Simulation summary

compound	system	theory	remark	result
ScCp adsorbed on Sc/Si-terminated ScSi(010) (axes c < a < b)	-	r2SCAN+rVV10//rev-vdW-DF2	the same calculation in rev-vdW-DF2 missed its lab check; the program warned about an electronic state	formation energy relative to Sc(s), CH4(g) and H2(g) 5.07 eV
low quartz (O2Si)	complex formed by a vacant silicon site and an interstitial lithium atom (Va(Si)–Li(i)), -2 charge state, S = 1/2, symmetry close to C1	r2SCAN on HSE06 geometries	HSE06, which gave the structure, may spread the hole too far	summed spin population Σρ(Li) -0.01 electrons; summed spin population Σρ(O) 0.99 electrons; summed spin population Σρ(Si) 0.01 electrons
bare Ru(0001) slab	surface Ru atom (bonded to H and 9 Ru, and to C and Si of the adsorbate; level with the adsorbate-free surface's top heavy atom) beside reacted SiMe2Cl2 (split into C2H6ClSi (on Ru) and Cl (on Ru)), adsorbed at a surface density of 0.99 × 10¹⁴ per cm²	RPBE ΔSCF on r2SCAN+rVV10 geometries	its lab check passed, but had no case like this; other products may be lower	binding energy E_b of the ruthenium 3d5/2 level with respect to the Fermi energy after calibration to one experimental line 279.73 eV; Ru 3d5/2 CLS relative to the substrate component -0.26 eV
*WO(C2H5)Cl3 → *WO(C2H4)Cl3 + *H over W(110)	-	harmonic transition-state theory on r2SCAN+rVV10//rev-vdW-DF2	the same calculation in rev-vdW-DF2 missed its lab check on barriers	log10 k_fwd (s⁻¹) at 200 °C 4.5; log10 k_fwd (s⁻¹) at 300 °C 5.7; log10 k_fwd (s⁻¹) at 400 °C 6.5